Simulation summary

1. Ca2Ga2O5 (Ima2), electrons: r2SCAN + spin-orbit coupling Seebeck coefficient at 900 K (doping 1e+18 per cm³) -496 μV/K, Seebeck coefficient at 900 K (doping 1e+19 per cm³) -301 μV/K, Seebeck coefficient at 900 K (doping 1e+20 per cm³) -127 μV/K
2. Sr3SiO (Pnma): HSE06 + spin-orbit coupling undoped Seebeck coefficient (600 K) -3 μV/K, undoped Seebeck coefficient (900 K) -4 μV/K
3. AlRb<sub>3</sub>O<sub>3</sub> (C2/m, #12), p-type transport: r2SCAN + spin-orbit coupling (remark: The holes are so heavy that they may hop rather than move in bands, which the calculation assumes) Seebeck coefficient at 300 K (doping 1e+18 per cm³) 763 μV/K, Seebeck coefficient at 300 K (doping 1e+19 per cm³) 564 μV/K, Seebeck coefficient at 300 K (doping 1e+20 per cm³) 368 μV/K, Seebeck coefficient at 300 K (doping 1e+21 per cm³) 185 μV/K
4. Sr2Sn (Pnma): r2SCAN meta-GGA mean phonon frequency (Sr) 93 cm-1, mean phonon frequency (Sn) 87 cm-1